formula, space group, case, functional, remark, surface energy γ [J m-2]
GeNiSi(110) surface, No. 216, film 5.9 angstroms in thickness, GGA-PBEsol, doubtful: it includes the strain energy of another functional's geometry, 1.3
ordered Sn0.8Ge0.2Se0.2Te0.8(11-20) surface, No. 160, film 8.7 angstroms in thickness, SevenNet-l3i5 (machine-learned potential), -, 0.2